Formula	Space group	Method	Thermoelectric power of the undoped crystal at 600 K [μV/K]	Thermoelectric power of the undoped crystal at 900 K [μV/K]
GeSi3	P-4m2	HSE06 + spin-orbit coupling	100	78